* trigonal Ca6N3I2Br (P-3m1): r²SCAN shifted to the HSE06 gap refractive index at 589 nm (across c) 2.27, refractive index at 589 nm (along c) 2.32
* rhombohedral GaCr3TiSe8 (R3m): r²SCAN shifted to the HSE06 gap refractive index at 589 nm (across c) 4.16, refractive index at 589 nm (along c) 3.58
* monoclinic SrPmAgS3 (P2_1/m): r²SCAN shifted to the HSE06 gap refractive index at 589 nm (at 38° from a) 2.51, refractive index at 589 nm (at 51° from c) 2.55, refractive index at 589 nm (along b) 2.56
* Li2PbGeSe2S2 (C2): r²SCAN shifted to the HSE06 gap refractive index at 589 nm (nearly perpendicular to the ab plane) 2.82, refractive index at 589 nm (along b) 2.88, refractive index at 589 nm (at 9° from a) 2.99
* K2SrBe2F8 (R-3m): r²SCAN shifted to the HSE06 gap refractive index at 589 nm (across c) 1.42, refractive index at 589 nm (along c) 1.43
* TbNi(SO4)(OH)3 (Pnma): r²SCAN+U shifted to the HSE06 gap refractive index at 589 nm (along a) 1.72, refractive index at 589 nm (along b) 1.70, refractive index at 589 nm (along c) 1.71
* Na2MgP2O7 (R32): r²SCAN shifted to the HSE06 gap refractive index at 589 nm (across c) 1.51, refractive index at 589 nm (along c) 1.50
* triclinic C20H18N4 (P-1): r²SCAN+rVV10 shifted to the HSE06 gap refractive index at 589 nm (at 36° from c) 1.59, refractive index at 589 nm (at 36° from b) 1.87, refractive index at 589 nm (at 55° from b) 2.40
* monoclinic Be(IO3)2 (C2/c): r²SCAN+rVV10 shifted to the HSE06 gap refractive index at 589 nm (at 9° from c) 1.88, refractive index at 589 nm (along b) 1.93, refractive index at 589 nm (nearly perpendicular to the bc plane) 2.06
* monoclinic RbTl3Br8 (C2/m): r²SCAN+rVV10 shifted to the HSE06 gap refractive index at 589 nm (at 25° from a) 2.04, refractive index at 589 nm (along b) 2.06, refractive index at 589 nm (at 26° from c) 2.15
* tetragonal LaPrO2Te (I4mm): r²SCAN shifted to the HSE06 gap refractive index at 589 nm (across c) 2.71, refractive index at 589 nm (along c) 2.47
* monoclinic Eu2BN2I (P2_1/m): r²SCAN shifted to the HSE06 gap refractive index at 589 nm (along b) 2.47, refractive index at 589 nm (at 39° from c) 2.50, refractive index at 589 nm (at 37° from a) 2.55
* KBrF6 (R-3m): r²SCAN shifted to the HSE06 gap refractive index at 589 nm (across c) 1.76, refractive index at 589 nm (along c) 1.79
* layered LiCrO2 (R-3m): r²SCAN+U shifted to the HSE06 gap refractive index at 589 nm (across c) 2.11, refractive index at 589 nm (along c) 1.95
* monoclinic K3PaSn2S6 (C2/m): r²SCAN+rVV10 shifted to the HSE06 gap refractive index at 589 nm (perpendicular to the ab plane) 2.37, refractive index at 589 nm (along b) 2.83, refractive index at 589 nm (along a) 2.83
* triclinic C8H9NO4S (P-1): r²SCAN+rVV10 shifted to the HSE06 gap refractive index at 589 nm (at 39° from c) 1.51, refractive index at 589 nm (at 42° from a) 1.88, refractive index at 589 nm (at 15° from b) 1.92
* trigonal Ac3CuGa2O9 (P-3m1): r²SCAN shifted to the HSE06 gap refractive index at 589 nm (across c) 2.71, refractive index at 589 nm (along c) 2.50
* K3SbBr6 (P21/c): r²SCAN+rVV10 shifted to the HSE06 gap refractive index at 589 nm (at 7° from a) 2.02, refractive index at 589 nm (nearly perpendicular to the ab plane) 2.02, refractive index at 589 nm (along b) 2.03
* triclinic Ba4Ge2Te5Se3 (P1): r²SCAN+rVV10 shifted to the HSE06 gap refractive index at 589 nm (at 18° from a) 2.74, refractive index at 589 nm (at 24° from b) 2.92, refractive index at 589 nm (along c) 3.16
* orthorhombic Ba3HfF10 (Cmcm): r²SCAN shifted to the HSE06 gap refractive index at 589 nm (along a) 1.56, refractive index at 589 nm (along b) 1.54, refractive index at 589 nm (along c) 1.56
* Sn2Ge2O7 (P-1): r²SCAN shifted to the HSE06 gap refractive index at 589 nm (at 34° from c) 2.01, refractive index at 589 nm (at 38° from b) 2.04, refractive index at 589 nm (at 41° from a) 2.07
* PdCr2O6 (Pnnm): r²SCAN+U shifted to the HSE06 gap refractive index at 589 nm (along a) 3.49, refractive index at 589 nm (along b) 3.95, refractive index at 589 nm (along c) 3.36
* tetragonal AlCrNbO6 (P4_2nm): r²SCAN+U shifted to the HSE06 gap refractive index at 589 nm (across c) 2.79, refractive index at 589 nm (along c) 3.09
* trigonal Rb2LiIrH6 (P-3m1): r²SCAN shifted to the HSE06 gap+SOC refractive index at 589 nm (across c) 1.77, refractive index at 589 nm (along c) 1.81